Simulation summary

[r2SCAN shifted to the HSE06 gap] Ag₂Cr₃NbS₈ [#5]: refractive index extrapolated to infinite wavelength = 3.58, ion-clamped dielectric constant = 12.8, refractive index at 589 nm = 3.40, Δn(λ → ∞) = 0.322, birefringence at 589 nm = 0.136, direct absorption edge (α = 1 μm⁻¹) = 0.67 eV
[r2SCAN shifted to the HSE06 gap + SOC] PbSe3 [P21/m]: refractive index extrapolated to infinite wavelength = 4.32, ion-clamped dielectric constant = 18.6, refractive index at 589 nm = 4.09, Δn(λ → ∞) = 0.508, birefringence at 589 nm = 1.473, direct absorption edge (α = 1 μm⁻¹) = 0.56 eV